Simulation summary

| Compound | Symmetry | Case | Theory | E_surf [J/m^2] |
|---|---|---|---|---|
| nickel disulphide(0001) | P-3m1 | treated as non-magnetic | r2SCAN | 0.04 |
| lanthanum thorium nitride (LaThN2) | Pmmn | (102) face | r2SCAN | 0.96 |
| LiBaPt intermetallic | Pnma | (101) face | r2SCAN | 0.55 |
| triplatinum tetroxide(110) | Pm-3n | - | r2SCAN+rVV10 | 1.83 |
| WB2P4(0001) | P63mc | differently terminated | r2SCAN | 1.68 |
| calcium cadmium silicide (CaCdSi) | P63/mmc | (0001) face, differently terminated | r2SCAN | 1.08 |
| calcium palladium antimonide (CaPdSb) | F-43m | (331) face | r2SCAN | 0.83 |
| Y3Co4Ge2Si2(001) | I4/mmm | - | r2SCAN | 0.74 |
| cesium rhodium phosphide (CsRh2P2) | I4/mmm | (001) face | r2SCAN+rVV10 | 0.50 |
| LaMgSn intermetallic | Pnma | (210) face | r2SCAN | 0.81 |
| CsRh2AsP(001) | I4mm | - | PBE | 0.24 |
| holmium palladium silicide (HoPd2Si2) | I4/mmm | (112) face | r2SCAN | 1.46 |